Calculated properties

SrCaYAgSe₄ (space group P2/m, #10); PBEsol; hole effective mass m_h* harmonically averaged over directions 0.502 m₀; G_VRH 26.50 GPa; isotropic Young's modulus in the Voigt–Reuss–Hill (VRH) scheme 68.94 GPa; max. Γ phonon freq. (computed cell) 230.1 cm-1; mixing energy relative to Ca₂YAgSe₄ and Sr₂YAgSe₄ in the P2/m structure -7.884 meV atom⁻¹; Poisson's ratio (Voigt–Reuss–Hill average) 0.301
Au₂AsPO₈ (space group C2, #5); r2SCAN (remark: doubtful); hole effective mass m_h* harmonically averaged over directions 2.444 m₀
RbMgTeI (space group P3m1); r2SCAN; hole effective mass m_h* harmonically averaged over directions 0.545 m₀
Ga2S5 (space group C2/m); rVV10; hole effective mass m_h* harmonically averaged over directions 0.973 m₀; G_VRH 14.65 GPa; isotropic Young's modulus in the Voigt–Reuss–Hill (VRH) scheme 36.67 GPa; max. Γ phonon freq. (computed cell) 389.8 cm-1; Poisson's ratio (Voigt–Reuss–Hill average) 0.252
ordered In₀.₈Ga₀.₂P (space group I4̄, #82); LDA; hole effective mass m_h* harmonically averaged over directions 0.126 m₀; G_VRH 37.62 GPa; isotropic Young's modulus in the Voigt–Reuss–Hill (VRH) scheme 96.62 GPa; second-order elastic constant C11 116.4 GPa; second-order elastic constant C12 49.23 GPa
CsTaTeO6 (space group P312); AM05; hole effective mass m_h* harmonically averaged over directions 1.905 m₀
MgZn₅S₂Te₄ (space group Cm, #8); HISS (remark: doubtful); hole effective mass m_h* harmonically averaged over directions 0.312 m₀
Sb₄Se₃ (space group Pnma, #62); r2SCAN+D3(BJ); hole effective mass m_h* harmonically averaged over directions 0.426 m₀
Ca₂MgN₆C₆O₆ (space group R3̄, #148); r2SCAN; hole effective mass m_h* harmonically averaged over directions 2.506 m₀
ZnHfN₂ (space group I4₁/amd, #141); r2SCAN; hole effective mass m_h* harmonically averaged over directions 0.577 m₀
Ba₃HfSnPbO₉ (space group P3m1, #156); TASK (remark: doubtful); hole effective mass m_h* harmonically averaged over directions 1.227 m₀
Al₃AsSb₂ (space group Pmm2, #25); AM05; hole effective mass m_h* harmonically averaged over directions 0.296 m₀
Bi₂H₂ClI₃ (space group P3m1, #156); r2SCAN+D3(BJ); hole effective mass m_h* harmonically averaged over directions 0.187 m₀
LaAlS2 (space group P21/m); vdW-DF-C09 (remark: doubtful); hole effective mass m_h* harmonically averaged over directions 0.804 m₀
Cs5AuSOSe (space group P4mm); r2SCAN+D4 (remark: doubtful); hole effective mass m_h* harmonically averaged over directions 2.195 m₀
BaSr₃Cl₄I₄ (space group I4mm, #107); r2SCAN (remark: doubtful); hole effective mass m_h* harmonically averaged over directions 0.669 m₀